Simulation summary

| crystal | space group | theory | near-Fermi-level density of states (DOS, window half-width ≈ 0.2 eV) [states/eV per atom] | Fermi-surface average of vF [10⁵ m/s] |
|---|---|---|---|---|
| TiNbWAl | P4mm | DFT (LDA) | 0.571 | 2.700 |